First-principles data

Formula, Symmetry, System, Functional, Remark, Result
theta-aluminum oxide, -, "Ga_Al–Si_Al center, in its lowest form at each charge", r²SCAN, not checked against measurements, "lowest principal value of the elastic dipole (positive if it expands the crystal) (charge -1, Fermi level at the valence band top) -1.1 eV; middle principal value of the elastic dipole (positive if it expands the crystal) (charge -1, Fermi level at the valence band top) 11.1 eV; highest principal value of the elastic dipole (positive if it expands the crystal) (charge -1, Fermi level at the valence band top) 14.1 eV"
cubic Y2O3, Ia-3, "Hf on Y's site next to a vacancy of Y, in its lowest form at each charge", HSE, not checked against measurements, "lowest principal value of the elastic dipole (positive if it expands the crystal) (charge -2, Fermi level at the valence band top) -2.8 eV; middle principal value of the elastic dipole (positive if it expands the crystal) (charge -2, Fermi level at the valence band top) 1.4 eV; highest principal value of the elastic dipole (positive if it expands the crystal) (charge -2, Fermi level at the valence band top) 9.5 eV"
cuprite copper(I) oxide, -, "Cl_O–Cl_O center, in its lowest form at each charge", r²SCAN, not checked against measurements, lowest principal value of the elastic dipole (positive if it expands the crystal) (charge 0) -10.9 eV; middle principal value of the elastic dipole (positive if it expands the crystal) (charge 0) -7.3 eV; highest principal value of the elastic dipole (positive if it expands the crystal) (charge 0) -4.2 eV
m-hafnia, -, "Nb_Hf–Sr_Hf center, in its lowest form at each charge", DD-r²SCAN, the pair may not be bound; the supercell may bias an open shell's anisotropy; not checked against measurements, "lowest principal value of the elastic dipole (positive if it expands the crystal) (charge -3, Fermi level at the valence band top) 17.5 eV; middle principal value of the elastic dipole (positive if it expands the crystal) (charge -3, Fermi level at the valence band top) 21.4 eV; highest principal value of the elastic dipole (positive if it expands the crystal) (charge -3, Fermi level at the valence band top) 34.1 eV"
wurtzite BeO, P63mc, "interstitial Ga, in the lowest form on its migration path", HSE, a rival form or path lies close; not checked against measurements, "lowest principal value of the elastic dipole (positive if it expands the crystal) (charge +1, Fermi level at the valence band top) 17.4 eV; middle principal value of the elastic dipole (positive if it expands the crystal) (charge +1, Fermi level at the valence band top) 25.8 eV; highest principal value of the elastic dipole (positive if it expands the crystal) (charge +1, Fermi level at the valence band top) 43.6 eV"
cubic scandia, "Ia-3, no. 206", "N_O–H_i center, in its lowest form at each charge", r²SCAN, the pair may not be bound; the supercell may bias an open shell's anisotropy; not checked against measurements, "lowest principal value of the elastic dipole (positive if it expands the crystal) (charge +3, Fermi level at the valence band top) 5.6 eV; middle principal value of the elastic dipole (positive if it expands the crystal) (charge +3, Fermi level at the valence band top) 11.0 eV; highest principal value of the elastic dipole (positive if it expands the crystal) (charge +3, Fermi level at the valence band top) 17.1 eV"
aluminum nitride, -, "C_N–C_N center, in its lowest form at each charge", r²SCAN, not checked against measurements, lowest principal value of the elastic dipole (positive if it expands the crystal) (charge 0) -5.4 eV; middle principal value of the elastic dipole (positive if it expands the crystal) (charge 0) 13.7 eV; highest principal value of the elastic dipole (positive if it expands the crystal) (charge 0) 17.4 eV
4H-SiC, P63mc, "Ge on Si's site next to a vacancy of C, in its lowest form at each charge", DD-r²SCAN, not checked against measurements, lowest principal value of the elastic dipole (positive if it expands the crystal) (charge 0) -9.5 eV; middle principal value of the elastic dipole (positive if it expands the crystal) (charge 0) -5.6 eV; highest principal value of the elastic dipole (positive if it expands the crystal) (charge 0) 17.5 eV
monoclinic zirconium dioxide, -, "La_Zr–Nb_Zr center, in its lowest form at each charge", HSE, not checked against measurements, lowest principal value of the elastic dipole (positive if it expands the crystal) (charge 0) 8.8 eV; middle principal value of the elastic dipole (positive if it expands the crystal) (charge 0) 13.3 eV; highest principal value of the elastic dipole (positive if it expands the crystal) (charge 0) 18.0 eV
diamond (carbon), -, "Hf_C center, in its lowest form at each charge", DD-r²SCAN, -, "lowest principal value of the elastic dipole (positive if it expands the crystal) (charge -1, Fermi level at the valence band top) 41.1 eV; middle principal value of the elastic dipole (positive if it expands the crystal) (charge -1, Fermi level at the valence band top) 52.0 eV; highest principal value of the elastic dipole (positive if it expands the crystal) (charge -1, Fermi level at the valence band top) 52.0 eV"
rutile germania, -, "Mo_i center, in the lowest form on its migration path", HSE, a rival form or path lies close; the supercell may bias an open shell's anisotropy; not checked against measurements, "lowest principal value of the elastic dipole (positive if it expands the crystal) (charge +2, Fermi level at the valence band top) 42.5 eV; middle principal value of the elastic dipole (positive if it expands the crystal) (charge +2, Fermi level at the valence band top) 48.3 eV; highest principal value of the elastic dipole (positive if it expands the crystal) (charge +2, Fermi level at the valence band top) 53.6 eV"
hafnon (hafnium silicate), -, "P_Si–Y_Hf center, in its lowest form at each charge", r²SCAN, not checked against measurements, "lowest principal value of the elastic dipole (positive if it expands the crystal) (charge -2, Fermi level at the valence band top) 17.7 eV; middle principal value of the elastic dipole (positive if it expands the crystal) (charge -2, Fermi level at the valence band top) 19.8 eV; highest principal value of the elastic dipole (positive if it expands the crystal) (charge -2, Fermi level at the valence band top) 28.4 eV"